Calculated properties

crystal  space group  case  theory  remark  result
α-cristobalite SiO2  P41212  Au substituting for Si, 12.5% Au  DFT-PBEsol  -  total magnetic moment per cell 1 Bohr magnetons; largest on-site spin moment 0.237 Bohr magnetons
trigonal Hf2SnSSe5  P3m1, trigonal  V_Se^{0} (site 2 of 5), supercell of 36 atoms  HSE06+D3(BJ)  doubtful: the moment doesn't fit the electron count, so bands are partly filled on this k-mesh  total magnetic moment per cell 1.5 Bohr magnetons; largest on-site spin moment 0.200 Bohr magnetons
WCl3Br  Immm  neutral Br interstitial, 30-atom cell  DFT (LDA)  doubtful  total magnetic moment per cell 0.175 Bohr magnetons; largest on-site spin moment 0.064 Bohr magnetons
monoclinic Ba2V3O9  P2_1, monoclinic  Mo_V (site 2 of 3), substitution level 1/6  DFT-PBEsol  -  total magnetic moment per cell 3 Bohr magnetons; largest on-site spin moment 1.118 Bohr magnetons
Ba2GeO4  I4/mmm  Na substituting for Ba, 1 in 10  DFT-PBEsol  -  total magnetic moment per cell 0.980 Bohr magnetons; largest on-site spin moment 0.055 Bohr magnetons
rhombohedral K3YCl6  R-3, rhombohedral  Cl_i^{0}, supercell of 30 atoms  r²SCAN+rVV10  -  total magnetic moment per cell 1 Bohr magnetons; largest on-site spin moment 0.429 Bohr magnetons
Cs4KCuO2Se  P4/mmm  Br substituting for Se, 1 in 4  r²SCANh  doubtful  total magnetic moment per cell 1 Bohr magnetons
rhombohedral Mg2CoWO6  R3, rhombohedral  Ni_Mg (site 1 of 2), substitution level 1/8  DFT-PBEsol  -  total magnetic moment per cell 14 Bohr magnetons; largest on-site spin moment 2.472 Bohr magnetons